Compound  Space group  System  Theory  Remark  Highest zone-center phonon frequency [cm⁻¹]
cubic ZnCuRhAu  #216  -  DFT (PBEsol)  without LO-TO splitting  210
MgZnCuInS4  I-4  +6.75% shear strain between [001] and [110]  DFT (PBEsol)  without LO-TO splitting  352